Computed values

compound & system & functional & remark & isotropic ⁷³Ge hyperfine constant [MHz] & uniaxial part (A∥ − A_iso)/2 of the Ge-73 hyperfine tensor [MHz] \\
\hline
tetragonal germanium oxide & platinum atom occupying a germanium lattice site (Pt_Ge), charge +1, spin 1/2, about D2h symmetry, nucleus: Ge with 6 O at 1.87 to 1.93 Å, 3.47 Å from the atom with the most spin, mean of 4 alike & r2SCAN on HSE06 geometries & the isotropic part lacks core polarization & 1.05 & -0.02 \\
diamond-cubic germanium & indium on a lattice site neighboring nitrogen on a lattice site (In_Ge–N_Ge), at the measured lattice, charge -1, spin 1/2, about C3v symmetry, nucleus: Ge with 4 Ge at 2.44 to 2.50 Å, 2.5 Å from the atom with the most spin, mean of 6 alike & PBEsol on HSE06 geometries & the cell is far too small for this state; sensitive to the k-mesh; rough, as it's sensitive to the k-mesh; the isotropic part lacks core polarization & -12.2 & -0.45 \\